Simulation summary

rev-vdW-DF2 gives SiH3OCH3 adsorbed on Si-terminated ZrSi2(021) (c < a < b) a nearest-neighbour O_ads–Si_surf distance of 1.84 Å, a d_min(Si_ads-Si_surf) of 2.37 Å, a nearest-neighbour Si_ads–Zr_surf distance of 2.90 Å, a nearest-neighbour H_ads–Zr_surf distance of 2.05 Å, a C–H bond distance in the adsorbate of 1.10 Å and a C–O bond distance in the adsorbate of 1.45 Å.